wz-GaN with a cation-site B concentration of 4.17%, cell and ions relaxed to zero stress, single Ga46B2N48 SQS cell; HSE06 (remark: not checked against measurements); c-axis longitudinal acoustic velocity with piezoelectric stiffening: 8.29 km s⁻¹